calcium platinum oxide Ca₆Pt₂O in P2₁/c, monoclinic by r2SCAN meta-GGA → Pt 5d orbital occupancy per atom 9.5, occupied Pt 5d band center relative to the Fermi level -3.02 eV, O 2p orbital occupancy per atom 5.4, occupied O 2p band center relative to the Fermi level -4.67 eV
La6AgSe5 in C2/m by r2SCAN+rVV10 → Ag 4d orbital occupancy per atom 9.7, occupied Ag 4d band center relative to the Fermi level -5.45 eV, La 5d orbital occupancy per atom 2.2, occupied La 5d band center relative to the Fermi level -2.78 eV, La 4f orbital occupancy per atom 0.2, occupied La 4f band center relative to the Fermi level -2.50 eV